DFT results

When the (101) surface of Mg3Au2In (P4/mmm) (9.4 Å film) is calculated with HSE03+SOC, the computed band-gap energy is 0.00 eV. We ran evGW0@r2SCAN on half-Heusler ScRhTe and found that its computed band-gap energy is 0.68 eV. We ran PBEsol+DMFT on Zr$_2$Nb$_3$Fe intermetallic (No. 166) and found that its computed band-gap energy is 0.00 eV. When the (101) surface of BaPbCl4 (P4/mmm) (16.3 Å film) is calculated with PBEsol, the computed band-gap energy is 3.10 eV. When the (100) surface of MoNi8 (I4/mmm) (3.7 Å film) is calculated with r²SCAN, the computed band-gap energy is 0.00 eV. We ran HSE06 on the (010) surface of HgGa2Se2 (C2/m) (5.6 Å film) and found that its computed band-gap energy is 1.30 eV. We ran PBEsol+DMFT on Ti$_3$FeCo$_2$ intermetallic (No. 123) and found that its computed band-gap energy is 0.00 eV. We ran HSE06 on the (100) surface of Mg7Zn2Al2 (C2/m) (10.6 Å film) and found that its computed band-gap energy is 0.00 eV. We ran HISS+SOC on the (101) facet of barium indium aluminum telluride BaInAlTe$_4$ (No. 125) (8.1 Å thin film) and found that its computed band-gap energy is 2.11 eV. When the (10$\bar{1}$0) facet of PdNiSn$_2$ intermetallic (No. 164) (13.9 Å thin film) is calculated with vdW-DF3-opt1, the computed band-gap energy is 0.00 eV. We ran HISS on the (110) facet of Sc$_2$IrCo intermetallic (No. 225) (4.4 Å thin film) and found that its computed band-gap energy is 0.00 eV. When In2AlAs3 (C2221) is calculated with HSE06, the computed band-gap energy is 1.21 eV.